compound & system & theory & remark & contact hyperfine parameter for O-17 [MHz] & ¹⁷O hyperfine principal value (smallest in magnitude) [MHz] & intermediate-magnitude principal component of the oxygen-17 hyperfine interaction [MHz] & ¹⁷O HFC tensor principal value of greatest magnitude [MHz] \\
\hline
low-density a-InGaZnO$_4$ model with ρ = 5.53 g·cm⁻³ & O atom (neighbours Ga at 1.81 Å (which has 3 O), In at 2.16 Å (5 O), In at 2.18 Å (6 O); 3.17 Å from the defect) at an O vacancy (charge +1; the missing O was bonded to 3 In and 1 Ga; nearest metals In at 1.8 Å, Ga at 2.0 Å, In at 2.5 Å, In at 2.6 Å and Zn at 3.2 Å) & r2SCAN meta-GGA & not checked against measurements; a learned potential made the glass; this form is never the stable one in HSE06 & -31.7 & -20.2 & -20.4 & -54.6 \\